## B-doped a-Ti₀.₅₀Si₀.₅₀/Si contact (sample 1, dopant on Si site 1 in plane 5, with 4 Si neighbors)
a tunnelling model on r2SCAN (our DFT code, on VASP's structure) results
log₁₀ of contact resistivity ρc in Ω-cm²: -9.34

## In-doped a-Ti₀.₅₀Si₀.₅₀/Si contact (sample 3, dopant on Si site 4 in plane 3, with 4 Si neighbors)
a tunnelling model on r2SCAN (VASP, relaxed, spin orbit: False) results
log₁₀ of contact resistivity ρc in Ω-cm²: -9.02